DFT results

tetragonal V₈Rh [I4/mmm]
functional: mBEEF
electronic density of states near the Fermi level (within about 0.4 eV): 1.157 states/eV per atom

trigonal YAuIn [P31m], neutral Au_In center, 27 atoms/cell
functional: HSE06
electronic density of states near the Fermi level (within about 0.4 eV): 0.388 states/eV per atom

trigonal Pt₂NiCuAl₆ [P3m1], neutral V_Al center (next to 3 Ni and 3 Pt), 30 atoms/cell
functional: vdW-DF-cx
electronic density of states near the Fermi level (within about 0.4 eV): 0.265 states/eV per atom

trigonal Ga₃N₂P [P3m1]
functional: BEEF-vdW
electronic density of states near the Fermi level (within about 0.4 eV): 0.060 states/eV per atom

tetragonal Ca₂Cu₄ZnGe₃ [P-4m2], neutral Ge_Ca center, 30 atoms/cell
functional: r2SCAN
electronic density of states near the Fermi level (within about 0.4 eV): 0.376 states/eV per atom

orthorhombic La₂AgZn₄Ge₃ [C222]
functional: optB88-vdW
electronic density of states near the Fermi level (within about 0.4 eV): 0.316 states/eV per atom

orthorhombic ZrTi₂N [Cmmm], neutral V_Zr center, 36 atoms/cell
functional: r2SCAN+rVV10
electronic density of states near the Fermi level (within about 0.4 eV): 0.639 states/eV per atom

La3Co2Sn7 [P2/m], neutral Sn-on-Co antisite, 24-atom cell
functional: LDA
electronic density of states near the Fermi level (within about 0.4 eV): 0.487 states/eV per atom

BaPtBiO6 [P312], neutral O interstitial, 27-atom cell
functional: WC
electronic density of states near the Fermi level (within about 0.4 eV): 0.572 states/eV per atom

monoclinic Sc₃Cu₇Zn₂ [C2/m], neutral V_Sc center (16-fold site), 36 atoms/cell
functional: PBEsol
electronic density of states near the Fermi level (within about 0.4 eV): 0.643 states/eV per atom

Ca2AuZn4Si3 [P-4m2]
functional: BEEF-vdW
electronic density of states near the Fermi level (within about 0.4 eV): 0.262 states/eV per atom

Mn5Si3-type Zr₅Si₃ [P6₃/mcm], Zn_Si center, sublattice concentration 1/12
functional: PBEsol
electronic density of states near the Fermi level (within about 0.4 eV): 0.553 states/eV per atom

orthorhombic La₂Pd₂Si₃Ge [Amm2]
functional: r2SCAN+SOC
electronic density of states near the Fermi level (within about 0.4 eV): 0.365 states/eV per atom

cubic WMn₄Ru [F-43m], Ti_W center, sublattice concentration 1/4
functional: MS1
remark: doubtful: the average over energy may be far from the value at the Fermi level itself, and can even change the other way
electronic density of states near the Fermi level (within about 0.4 eV): 0.991 states/eV per atom

trigonal Ba₆PtSb₂ [P31m], Pb_Sb center, sublattice concentration 1/6
functional: PBEsol
electronic density of states near the Fermi level (within about 0.4 eV): 0.903 states/eV per atom

orthorhombic Co₃Ni₃Si₄ [Pmm2], Pd_Ni center (next to 2 Co, 3 Ni and 6 Si), sublattice concentration 1/12
functional: r2SCAN
electronic density of states near the Fermi level (within about 0.4 eV): 0.537 states/eV per atom
spin polarisation near the Fermi level: -22.34 %
total magnetic moment per cell: 12.09 Bohr magnetons
max. atomic spin moment m_s: 1.396 Bohr magnetons